DFT results

Compound, Symmetry, System, Theory, Remark, Result
GaAlAs2, P3m1, P3m1 order with 33% unlike pairs, HSEsol, -, theoretical band gap 1.61 eV
AgCuCl2, R3m, under 3 GPa, DFT (PBE), without LO-TO splitting, top optical phonon 277 cm-1